Simulation summary

formula  case  theory  remark  result
amorphous SiO2 surface with an OH density of 4.1 nm⁻²  reaction [C2H3O2]* + HfCp(NMe2)3 → NMe2* + [C2H3O2]Hf(C5H5)(NMe2)2 (HfCp(NMe2)3 = (cyclopentadienyl)tris(dimethylamido)hafnium) at a full inhibitor layer of acetic acid (bound by AcOH + OH* → C2H3O2* + H2O; 3.4 per nm²), less one molecule per cell,, 1.45 nm² supercell, gas pressure 10 Pa  transition-state theory on rev-vdW-DF2//r2SCAN+rVV10  not checked against measurements; an unconfirmed saddle; one patch of a glass that a learned potential made; the separated products may be too high; the slab has a lower form; with estimated vibrations  base-10 logarithm of the per-site net rate in s⁻¹ at 150 °C, assuming no competing reactions -11.2; base-10 logarithm of the per-site net rate in s⁻¹ at 250 °C, assuming no competing reactions -10.0; base-10 logarithm of the per-site net rate in s⁻¹ at 350 °C, assuming no competing reactions -9.2
NH2/NH-terminated amorphous Si3N4 (4.3 NH2/nm², 4.3 NH/nm²)  reaction [C2H2N3]* + HfCl4 → Cl* + [C2H2N3]HfCl3 at a full inhibitor layer of 1,2,4-triazole (bound by triazole + NH2* → C2H2N3* + NH3; 3.4 per nm²), 1.16 nm² supercell, gas pressure 10 Pa  transition-state theory on optB88-vdW//r2SCAN+rVV10  not checked against measurements; its edge-sharing tetrahedra may be unusually reactive; one patch of a glass that a learned potential made; the slab has a lower form; with estimated vibrations  base-10 logarithm of the per-site net rate in s⁻¹ at 150 °C, assuming no competing reactions -13.0; base-10 logarithm of the per-site net rate in s⁻¹ at 250 °C, assuming no competing reactions -8.1; base-10 logarithm of the per-site net rate in s⁻¹ at 350 °C, assuming no competing reactions -6.3
bare Ru(0001) surface  reaction TaCl5 → TaCl4* + Cl*, 1.01 nm² supercell, gas pressure 10 Pa  transition-state theory on optB88-vdW//r2SCAN+rVV10  r2SCAN+rVV10 missed its lab check on sticking probabilities  base-10 logarithm of the per-site net rate in s⁻¹ at 150 °C, assuming no competing reactions 4.1; base-10 logarithm of the per-site net rate in s⁻¹ at 250 °C, assuming no competing reactions 4.1; base-10 logarithm of the per-site net rate in s⁻¹ at 350 °C, assuming no competing reactions 4.0; base-10 logarithm of the per-site net rate in s⁻¹ at 450 °C, assuming no competing reactions 3.9